Computed values

At the r²SCAN+rVV10 level, a surface Al atom (bonded to 4 O, and to O of the adsorbate; 1.1 Å below the adsorbate-free surface's top heavy atom) beside intact adsorbed acetic acid on bare amorphous Al2O3 (coverage 0.90 per nm²) (remark: one small patch, and a learned potential made the glass; at best metastable, as a reacted form is lower) shows a shortest Al-O bond distance of 1.77 Å, a longest Al–O bond length of 1.88 Å and a r(Al_surf–O_ads) of 1.89 Å.